Calculated properties

Within LAK, TaNbB4 (Immm) (remark: doubtful: it includes the strain energy of another functional's geometry) is found to have an energy of mixing from TaB2 and NbB2 in the P6/mmm structure of -5.135 meV/atom.